Computed values

TiGdO<sub>3</sub> (Pnma) by DFT (PBE) => formation energy -3.2 eV/atom
NaAlTiO4 (P21/m), no spin by r2SCAN meta-GGA => formation energy -3.0 eV/atom
Sr<sub>3</sub>Ba<sub>2</sub>Cl<sub>9</sub> (C2) by r2SCAN meta-GGA => formation energy -2.8 eV/atom
Fe<sub>2</sub>NiNa<sub>2</sub>O<sub>5</sub> (P2/m) by r2SCAN+U => formation energy -1.7 eV/atom